Calculated properties

TaWB$_6$ [R3m, no. 160] / r2SCAN / total magnetic moment per atom: 0.00 μB/atom